- a-(SiO$_{2}$)$_{0.788}$(Al$_{2}$O$_{3}$)$_{0.127}$(B$_{2}$O$_{3}$)$_{0.085}$: r²SCAN+rVV10 (remark: a learned potential made the glass; the cells have voids) isochoric specific heat capacity from harmonic phonons at 100 K 0.269 J/(g K), isochoric specific heat capacity from harmonic phonons at 150 K 0.424 J/(g K), isochoric specific heat capacity from harmonic phonons at 200 K 0.555 J/(g K), isochoric specific heat capacity from harmonic phonons at 250 K 0.667 J/(g K), isochoric specific heat capacity from harmonic phonons at 300 K 0.761 J/(g K), isochoric specific heat capacity from harmonic phonons at 400 K 0.905 J/(g K)
- a-(Al$_{2}$O$_{3}$)$_{0.562}$(ZrO$_{2}$)$_{0.266}$(SiO$_{2}$)$_{0.172}$: r²SCAN+rVV10 (remark: a learned potential made the glass) density ρ 3.518 g/cm³, elastic modulus 129.907 GPa, average cation coordination 4.774, mean nearest-neighbour bond distance 1.863 Å, formation energy per atom -3.253 eV per atom